First-principles data

According to r²SCAN on r²SCAN+rVV10 geometries, a surface Hf atom (bonded to 6 O; 1.5 Å below the adsorbate-free surface's top heavy atom) beside the adsorbed product of the step O-H* + (O)2Hf(NEtMe)2* → (O)3Hf(NEtMe)* + HNEtMe (earlier: Hf(NEtMe)4 binds at O-H and loses NEtMe as HNEtMe, then the grafted group loses NEtMe as HNEtMe to another O-H) on hydroxylated monoclinic HfO2(001), with 7.6 bridging OH per nm² (coverage 0.95 per nm²) (remark: the product may have lower forms) has a net Bader charge of the hafnium atom in the ground state of 2.59 e and a Bader charge on core-ionised Hf, counting the hole's positive charge of 2.74 e.